DFT results

r2SCAN run on WSi₅C₆ (space group P2), P_C (next to 3 Si and 1 W), 1 in 12 finished: lattice parameter a = 4.477 Å, lattice parameter b = 4.489 Å, lattice parameter c = 7.168 Å, doped-site bond distance d_avg, averaged over the 4 nearest neighbours = 2.232 Å, relative change in volume per atom = 4.381 %
r2SCAN+rVV10 run on Ni₂Se₃ (101̄1) surface (space group R3̄c), 7.5 Å film finished: specific surface energy = 0.9 J/m2
optB86b-vdW run on Ca2SnO4 (space group Pbam), Au substituting for Sn, 1 in 4 finished: M_tot per cell = 0.998 Bohr magnetons, maximum local spin moment = 0.329 Bohr magnetons
HSEsol run on La₄Ti₂Zn₂Bi₃AsO₄ (space group Fmm2) finished: calculated E_gap = 0.0 eV
HSE12s run on RbHgF2Br (space group P21/m), (010) surface, 9.7 Å film finished: calculated E_gap = 4.1 eV
r2SCAN run on TiPt₃Si₆ (112̄0) surface (space group P3m1), 7.6 Å film finished: mean density of states in a window of roughly ±0.2 eV centred on E_F = 0.414 states/eV per atom
r2SCAN run on Mg₆CuGa (space group Amm2), Li_Mg (site 2 of 4), 1 in 24 finished: mean density of states in a window of roughly ±0.4 eV centred on E_F = 0.306 states/eV per atom
r2SCAN run on Ti₅Co₃Al₂ (101) surface (space group P4/mmm), 11.3 Å film (remark: doubtful) finished: WF = 3.8 eV
PBEsol run on Fe₇Ni (space group R3̄m), neutral v_Fe (site 1 of 4), 32-atom cell finished: average outward displacement of the defect's nearest neighbors = -0.058 Å, largest displacement magnitude among host-lattice atoms = 0.061 Å
PBEsol run on YPdGa2 (space group Cmcm), (010) surface, 15.0 Å film finished: specific surface energy = 1.3 J/m2
PBEsol+DMFT run on CsRbPdSe2 (space group C2/m) finished: maximum long-time d-shell magnetic moment in the paramagnetic phase = 0.011 Bohr magnetons, largest instantaneous d-shell moment m_inst = 0.770 Bohr magnetons
r2SCAN run on Ta₂MnFe (space group P4/mmm) finished: formation enthalpy = -0.1 eV/atom
r2SCAN run on Ti₁₀Ga₆N (space group P3̄1m), Nb_Ti (site 1 of 3), 1 in 20 finished: lattice parameter a = 7.575 Å, lattice parameter c = 5.257 Å, doped-site bond distance d_avg, averaged over the 8 nearest neighbours = 2.682 Å, relative change in volume per atom = 0.279 %
PBEsol run on Hf₂Zr₃C₂N₃ (space group Cm), neutral Nᵢ, 30-atom cell finished: mean density of states in a window of roughly ±0.4 eV centred on E_F = 0.253 states/eV per atom
vdW-DF-C09 run on Ca₄PtAu (space group P4/mmm) finished: frequency of the lowest Γ-point optical mode (negative values denote imaginary frequencies) = 57.09 cm-1
HISS run on AgInSe₂ (space group R3̄m) finished: calculated largest energy gap near the Fermi level = 0.713 eV, calculated energy of the lowest unoccupied state relative to the highest occupied state = 0.713 eV [observed: AgInSe2 (chalcopyrite, I-42d): band gap = 1.24 eV (direct)]
v2-sregTM run on CaY₂As₂ (100) surface (space group P4/mbm), 7.8 Å film (remark: doubtful: the gap is so narrow that the bands may be crossed or inverted) finished: calculated E_g (direct) = 0.071 eV
SevenNet-0 (machine-learned potential) run on CoCu₄Al₅ (space group C2/m) finished: formation enthalpy = -0.3 eV/atom
optPBE-vdW run on WMo4Rh5 (space group P4/mmm) finished: mean density of states in a window of roughly ±0.4 eV centred on E_F = 0.691 states/eV per atom
HSE06 run on Mg₂Ge (101̄0) surface (space group P6̄2m), 6.2 Å film finished: calculated E_gap = 0.0 eV [observed: bulk Mg2Ge (antifluorite, Fm-3m): band gap = 0.54 eV (298 K, indirect)]
PET-OMat-S (machine-learned potential) run on Al₅As₃Se₃ (space group Pmm2) finished: formation enthalpy = -0.6 eV/atom
LDA run on Zr2TiNi (space group P4mm), (110) surface, 8.7 Å film finished: mean density of states in a window of roughly ±0.2 eV centred on E_F = 1.226 states/eV per atom
PET-OMat-S (machine-learned potential) run on Sr₃RuC₄ (space group C2/m) finished: bulk modulus = 56 GPa
r2SCAN run on VNiSi (space group P3m1), As_Si (next to 4 Ni), 1 in 12 finished: substitution energy = 0.6 eV